DFT results

## monoclinic Sc6GeSe2S3 [C2/m], neutral vacant Se site (Va_{Se}), relative to the pure elements, supercell of 36 atoms
MACE-MPA-0 (machine-learned potential) results
defect formation energy: 3.60 eV

## Ag3CuCo2Sn2 [R-3m], neutral Co vacancy, 32-atom cell, from the pure elements
DFT-r2SCAN results
remark: doubtful
defect formation energy: -0.44 eV

## Hf2AsP [P63/mmc], neutral As vacancy, 32-atom cell, from the pure elements
DFT-HSE06 results
remark: doubtful: it includes the strain energy of another functional's geometry
defect formation energy: 4.07 eV

## monoclinic Zr7C3N4 [Cm], neutral vacant C site (Va_{C}) (site 1 of 3), relative to the pure elements, supercell of 42 atoms
r2SCAN+D3(BJ) results
remark: doubtful: it includes the strain energy of another functional's geometry
defect formation energy: 1.92 eV

## orthorhombic Ta7W5 [Cmmm], neutral vacant Ta site (Va_{Ta}) (next to 7 Ta and 7 W), tungsten-rich, 24 atoms/cell
DFT-HSE06 results
remark: doubtful: it includes the strain energy of another functional's geometry
defect formation energy: 4.47 eV

## monoclinic SnGe5SSe5 [Pm], neutral antisite Ge on the Se sublattice (Ge_{Se}) (site 3 of 5), relative to the pure elements, supercell of 24 atoms
DFT-PBEsol results
remark: doubtful: it relaxed to a cell whose proportions differ from the given one's by over 8%
defect formation energy: 1.45 eV

## Pd5Cu2Sb [C2/m], neutral Sb vacancy, 32-atom cell, from the pure elements
MS1 results
remark: doubtful: it includes the strain energy of another functional's geometry
defect formation energy: 3.26 eV

## tetragonal Ti3Nb2CN4 [I4mm], neutral vacant Nb site (Va_{Nb}) (next to 4 C and 2 N), relative to the pure elements, supercell of 50 atoms
DFT-PBEsol results
defect formation energy: 3.57 eV

## trigonal CrTiWN3 [P3m1], neutral vacant W site (Va_{W}), relative to the pure elements, supercell of 24 atoms
DFT-PBEsol results
defect formation energy: 2.42 eV

## tetragonal Sr2ZnGa3Al4 [P-4m2], neutral antisite Ga on the Al sublattice (Ga_{Al}) (site 1 of 3), relative to the pure elements, supercell of 40 atoms
SevenNet-0 (machine-learned potential) results
defect formation energy: -0.12 eV

## triclinic Ba8Sr2Ca [P-1], neutral vacant Ba site (Va_{Ba}) (next to 7 Ba and 1 Sr), relative to the pure elements, supercell of 33 atoms
DFT-HSE06 results
remark: doubtful: it includes the strain energy of another functional's geometry
defect formation energy: 0.71 eV

## monoclinic MgZn5O6 [C2/m], neutral vacant O site (Va_{O}) (next to 6 Zn), relative to the pure elements, supercell of 36 atoms
DFT-r2SCAN results
defect formation energy: 4.70 eV

## YSc2ZrSb2 [I4mm], neutral Sb vacancy (next to 4 Sc, 4 Y and 1 Zr), 30-atom cell, from the pure elements
DFT-HSE06 results
remark: doubtful: it includes the strain energy of another functional's geometry
defect formation energy: 4.47 eV

## tetragonal WMoCuAl5 [P4/mmm], neutral antisite W on the Mo sublattice (W_{Mo}), relative to the pure elements, supercell of 32 atoms
DFT-r2SCAN results
defect formation energy: 0.58 eV

## tetragonal MgHf4N5 [I4/m], neutral interstitial N (N_{i}), relative to the pure elements, supercell of 30 atoms
DFT-r2SCAN results
remark: doubtful
defect formation energy: 3.53 eV

## rhombohedral Pd3CuO6 [R3], neutral vacant Cu site (Va_{Cu}), relative to the pure elements, supercell of 40 atoms
MACE-MPA-0 (machine-learned potential) results
defect formation energy: 1.58 eV

## orthorhombic Sc2In3AlN6 [Pmm2], neutral antisite Sc on the In sublattice (Sc_{In}) (site 3 of 3), relative to the pure elements, supercell of 48 atoms
DFT-HSE06 results
remark: doubtful: it includes the strain energy of another functional's geometry
defect formation energy: -4.94 eV

## monoclinic GeSi4C2 [Cm], neutral vacant Si site (Va_{Si}) (site 6 of 8), relative to the pure elements, supercell of 42 atoms
DFT-PBEsol results
remark: doubtful
defect formation energy: -1.29 eV

## trigonal Ti5Cu3Al2 [P3m1], neutral antisite Al on the Cu sublattice (Al_{Cu}) (site 2 of 3), relative to the pure elements, supercell of 40 atoms
DFT-PBEsol results
defect formation energy: -0.73 eV

## tetragonal MgLa2Ni3Sb4 [P-4m2], neutral interstitial Sb (Sb_{i}), relative to the pure elements, supercell of 30 atoms
DFT-PBEsol results
defect formation energy: 2.65 eV

## rhombohedral Pt5Cu3 [R-3m], neutral vacant Pt site (Va_{Pt}) (site 2 of 3), copper-rich, 32 atoms/cell
DFT-r2SCAN results
defect formation energy: 1.21 eV

## tetragonal WPt6Au [P4/mmm], neutral antisite W on the Au sublattice (W_{Au}), relative to the pure elements, supercell of 32 atoms
r2SCAN+SOC results
remark: doubtful: it includes the strain energy of another functional's geometry
defect formation energy: -0.18 eV

## double perovskite Cs2NaSbCl6 [Fm-3m], neutral O interstitial (O_{i}), relative to the pure elements, supercell of 30 atoms
DFT-HSE06 results
defect formation energy: 0.97 eV

## Y4Sc2O9 [C2/m], neutral O vacancy (next to 3 Sc and 1 Y), 30-atom cell, from the pure elements
MACE-MPA-0+D3(BJ) (machine-learned potential) results
defect formation energy: 6.03 eV

## orthorhombic Hf4PdCu [Cmmm], neutral antisite Pd on the Cu sublattice (Pd_{Cu}), relative to the pure elements, supercell of 36 atoms
PET-MAD-S 1.6 (machine-learned potential) results
defect formation energy: -1.05 eV

## orthorhombic TiAl5 [Cmmm], neutral vacant Al site (Va_{Al}) (site 1 of 3), aluminum-rich, 36 atoms/cell
TM results
remark: doubtful: it includes the strain energy of another functional's geometry
defect formation energy: 1.53 eV

## rhombohedral Y8GeAs3Te3 [R-3m], neutral H interstitial (H_{i}), relative to the pure elements, supercell of 30 atoms
DFT-HSE06 results
remark: doubtful: it includes the strain energy of another functional's geometry
defect formation energy: -0.54 eV

## rhombohedral Sc2BiSe [R3m], neutral vacant Se site (Va_{Se}), relative to the pure elements, supercell of 28 atoms
vdW-DF2 results
remark: doubtful: it includes the strain energy of another functional's geometry
defect formation energy: 4.22 eV

## rhombohedral Hf3Zr3TiN8 [R-3m], neutral antisite Ti on the Hf sublattice (Ti_{Hf}), relative to the pure elements, supercell of 30 atoms
MACE-MPA-0 (machine-learned potential) results
defect formation energy: 0.66 eV

## tetragonal La5Ag2Sb [I4/mcm], neutral vacant La site (Va_{La}) (12-fold site), relative to the pure elements, supercell of 32 atoms
PET-OMat-S (machine-learned potential) results
defect formation energy: 1.10 eV

## CaCuSn [P31m], neutral Ca interstitial, 27-atom cell, from the pure elements
optPBE-vdW results
remark: doubtful: it includes the strain energy of another functional's geometry
defect formation energy: 2.56 eV

## tetragonal ordered In0.4Al0.6Sb [I-4m2], neutral vacant In site (Va_{In}), relative to the pure elements, supercell of 30 atoms
DFT-PBEsol results
defect formation energy: 2.45 eV